Computed values

[GGA-PBEsol] O4RuSi in I41md: bulk modulus = 289 GPa
[GGA-PBEsol] Cs4FH3 in Pm-3m: volume = 29.0 Å³/atom
[PBE+D3] K2Te in Fm-3m, +1% biaxial strain in the (001) plane: energy relative to the unstrained cell = 0.495 meV/atom, mean in-plane stress, positive in tension = 0.224 GPa
[GGA-PBEsol] AsB2Sb in P-4m2, +1.2% biaxial strain in the (001) plane (remark: without LO-TO splitting): highest zone-center phonon = 658 cm-1
[MACE-MPA-0 (machine-learned potential)] ZnOsO4 in P2/c: shear modulus (Hill average) = 43.24 GPa, Young's modulus (Hill average) = 115.5 GPa, Poisson's ratio (Hill average) = 0.336, longitudinal speed of sound in a polycrystal = 4.727 km/s, transverse speed of sound in a polycrystal = 2.350 km/s, elastic Debye temperature = 349.9 K
[GGA-PBEsol] Cl3HLi4 in Pm-3m: transverse speed of sound in a polycrystal = 3.667 km/s, elastic Debye temperature = 490.0 K
[PBE+D4] B2 MgAg in Pm-3m, at 15 GPa (remark: without LO-TO splitting): highest zone-center phonon = 272 cm-1
[GGA-PBEsol] ordered In0.5Al0.5N in R3m: hole mass (harmonic mean over directions) = 0.332 m_e